Simulation summary

DFT (r2SCAN) run on a regular Hf-O bond near the interface of monoclinic HfO2(001) on amorphous SiO2, 0.3 Å into the monoclinic HfO2 from interface 1, total charge 0, reaction: Hf-O + H2 → Hf-H + H-O (remark: one path at one site in one model; only H's modes are counted; not checked against measurements) finished: zero-point energy of the transition state minus that of the reactant state, with hydrogen = 0.051 eV, ΔZPE of the forward barrier for D = 0.036 eV, ZPVE correction to the reverse reaction barrier with H = -0.138 eV, ΔZPE of the reverse barrier with deuterium = -0.098 eV, zero-point energy contribution to ΔE of reaction, with hydrogen = 0.189 eV, ZPE correction to the reaction energy (D) = 0.134 eV
DFT (r2SCAN) run on InGaZnO4 [P2/m], P on O's site, with its cations ordered, on the O site with 3 In + 1 Zn neighbours at a mean 2.12 Å, net spin 0 μB at charge +7 and 1 μB at charge +6, in a metastable form at charge +7 (remark: it has rearranged away from the named sites; one charge is never the lowest (negative U); an unsure charge correction; one vibration describes it poorly; one charge would lose its carrier to a band; such barriers missed their lab check, and real ones can be far lower) finished: classical thermal barrier for hole capture from the 1D configuration-coordinate model, starting charge state +6 = 0.68 eV
DFT (PBEsol) run on Pca2_1 ZrO2:(Gd,Ge) with 6.25% Gd and 3.12% Ge on the cation sublattice and 1.56% charge-compensating V_O on the O sublattice, stress-free boundary conditions, one quasirandom Zr29Gd2GeO63 simulation cell, whole-cell polarization switching that swaps polar and spacer layers (remark: not checked against measurements) finished: transition-state energy for polarization switching, relative to the initial polar state = 29.8 meV per formula unit, energy of the switched state referenced to the as-built state, dopants staying on the same sites = 21.5 meV per formula unit, spontaneous polarisation along c, taken as half the switched charge = 45.9 μC/cm2
r2SCAN+rVV10//rev-vdW-DF2 run on CHCF2(ads) → CCF2(ads) + H(ads) on the Ir(111) surface (remark: the same calculation in rev-vdW-DF2 missed its lab check) finished: barrier height from the adsorbed reactant to the transition state = 0.32 eV
HSE06 on r2SCAN geometries run on amorphous In-Zn oxide (In:Zn = 2:1), In atom (bonded to 6 O at 2.11 to 2.44 Å), defect-free, quenched sample 2 (remark: such values missed their lab check, which had only other elements; a learned potential made the glass) finished: ¹¹⁵In NQCC (C_Q) = 314 MHz
r2SCAN+rVV10 run on Ir/o-Hf0.5Zr0.5O2/Ir stack in short circuit ((001)-oriented Pca2_1 film, (110)-oriented metal), 8 cation planes thick, ordered alloy, fcc Ir strained to fit the film, abrupt single-domain model, polarization counted from cubic fluorite, polarized from bottom to top, with one O vacancy in the outermost layer at the bottom interface, one per 79 Å², neutral cell, planes counted from the interface that the polarization points away from (remark: not checked against measurements) finished: defect-induced Δ(E_band − E_F) in cation plane 7 = -0.02 eV, defect-induced Δ(E_band − E_F) in cation plane 8 = 0.00 eV
r2SCAN+rVV10 with spin–orbit coupling run on substitutional Cr on the Mo site next to S vacancy in freestanding 2H-MoS2 monolayer (remark: such values missed their lab check) finished: (-1/-2) level relative to the valence band maximum = 2.42 eV, (-1/-2) level's depth below the conduction band minimum = -0.70 eV, defect level ε(-1/-2) with respect to the vacuum level = -3.70 eV
HISS + transition-state theory with r2SCAN prefactors run on O vacancy in amorphous In–Ga–Zn–O with a cation ratio In:Ga:Zn of 3:2:1, 174-atom cell, configuration 5 (remark: a learned potential made the glass; not checked against measurements) finished: E_a of defect diffusion in charge state +2, 100–400 °C = 1.31 eV, log10 of the frequency factor D_0 for diffusion in cm²/s, charge +2, 100–400 °C = -1.5
r2SCAN+rVV10 run on Mo/o-Hf0.5Zr0.5O2/Mo stack in short circuit ((001)-oriented Pca2_1 film, (110)-oriented metal), 8 cation planes thick, ordered alloy, bcc Mo strained to fit the film, abrupt single-domain model, polarization counted from cubic fluorite, with Y in place of all the outermost cations and 1/2 O removed for each outermost cation at its top interface, polarized toward the top interface, at the interface that the polarization points away from (remark: not checked against measurements) finished: film–electrode spacing, measured from the outermost cations to the first electrode plane = 2.77 Å, buckling Δz of the first electrode plane = 0.28 Å, Bader charge per unit area of the electrode half nearer the interface = 2.97 e/nm², average atoms-in-molecules (AIM) charge q(O) of the film's outermost oxygen = -1.25 e, z(outermost O) − z(outermost cations) in the film (z pointing outward) = 1.45 Å
DFT (r2SCAN) run on wurtzite ZnO [P63mc], Na on Zn's site next to Si on Zn's site, charge +1 (remark: such values missed their lab check) finished: defect-induced change in the 1s binding energy of one oxygen atom 1.1 Å from the center of the defect (initial-state model, relative to the perfect crystal) = 0.83 eV, initial-state O 1s BE shift vs. the perfect crystal (avg. of 2 atoms, 2.3 Å from defect center) = 1.33 eV, oxygen 1s initial-state core-level shift (CLS) in binding energy with respect to the pristine crystal, for the one atom with the lower value among 2 inequivalent types 2.7 Å from the center of the defect = -0.48 eV, initial-state chemical shift of the oxygen 1s binding energy, referenced to the perfect lattice, for the atom with the higher value of 2 distinct kinds lying 2.7 Å from the centre of the defect = -0.40 eV, defect-induced change in the 1s binding energy of one oxygen atom 3.2 Å from the center of the defect (initial-state model, relative to the perfect crystal) = 1.35 eV, oxygen 1s initial-state core-level shift (CLS) in binding energy with respect to the pristine crystal, for the one atom with the lower value among 2 inequivalent types 3.6 Å from the center of the defect = -0.62 eV
DFT (r2SCAN) run on magnesium- and molybdenum-codoped wurtzite GaN, with 6.25% and 2.08% of cation sites occupied, respectively, 0 GPa, Ga44Mg3MoN48 quasirandom supercell, single configuration, one polar domain (remark: the same calculation in r2SCAN+rVV10 missed its lab check) finished: d33 = 3.0 pm/V, d31 = -1.5 pm/V, d15 = -2.9 pm/V, thin-film piezoelectric coefficient d33,f along c, substrate-clamped = 2.18 pm/V
rev-vdW-DF2 run on Ir(CH2CHCH2)(CO)3/IrAl(110) with mixed Al/Ir termination (remark: this method missed its lab check on binding energies; some starts fell apart, so it may be short-lived) finished: ΔG_ads (harmonic approximation, 200 °C, 10 Pa) = -2.02 eV, ΔG_ads (harmonic approximation, 300 °C, 10 Pa) = -1.70 eV, ΔG_ads (harmonic approximation, 400 °C, 10 Pa) = -1.37 eV